Simulation summary

We ran LAK on Ca3 Cl2 I1 In3 S3 [Cm] (remark: doubtful: it includes the strain energy of another functional's geometry) and found that its alloy formation enthalpy from the R3m parent compounds CaInSCl and CaInSI is 0.873 meV atom⁻¹.